Computed values

PBEsol predicts that Al-site Ni (Ni_{Al}) (site 1 of 6) in ordered Ta0.25Nb0.75Al3 (space group #10) (1 out of 24) has a density of states within about 0.4 eV of the Fermi level of 0.370 states/eV per atom, a spin polarisation near the Fermi level of -5.75 %, a net spin moment of the cell of 0.561 μB and a largest spin moment on one atom of 0.281 μB.

r²SCAN predicts that CaZn2GaAl (space group I-4m2) has a density of states within about 0.4 eV of the Fermi level of 0.325 states/eV per atom.

optB88-vdW predicts that Mg4Pd9AuP4 (space group #8) (near configuration) has a density of states within about 0.4 eV of the Fermi level of 0.262 states/eV per atom.

PBEsol gives Rh-site Pt (Pt_{Rh}) in Ba6RhPd2Au (space group #146) (1 out of 4) a density of states within about 0.4 eV of the Fermi level of 0.613 states/eV per atom.

r²SCAN predicts that neutral He at an interstitial site (He_{i}) in Ti2AgAl3 (space group #166) (24 atoms per supercell) has a density of states within about 0.4 eV of the Fermi level of 0.534 states/eV per atom and a spin polarisation near the Fermi level of -28.46 %.

HSE06 predicts that Sn-site Al (Al_{Sn}) (site 1 of 2) in Mn2FeSn3 (space group #65) (1 out of 18) has a density of states within about 0.4 eV of the Fermi level of 0.320 states/eV per atom, a spin polarisation near the Fermi level of 4.64 %, a net spin moment of the cell of 61.22 μB and a largest spin moment on one atom of 4.098 μB.

r²SCAN gives ordered Ta1.5Nb1.5Pd (space group #155) a density of states within about 0.4 eV of the Fermi level of 1.004 states/eV per atom.

mBEEF gives N-site C (C_{N}) (next to 4 Hf and 2 W) in HfW3N2 (space group #99) (1 out of 8) a density of states within about 0.4 eV of the Fermi level of 0.331 states/eV per atom.